{"formula": "K15Al17Se32", "sg": "P1, #1", "xc": "hybrid DFT (HSE06)", "computed bandgap [eV]": 3.1}
{"formula": "TlAuS2", "sg": "P4212, #90", "xc": "DFT (r2SCAN)", "computed bandgap [eV]": 0.1}